crystal	space group	theory	theoretical smallest direct gap [eV]
orthorhombic BVO4	Cmmm	GW (G₀W₀@PBE)	0.859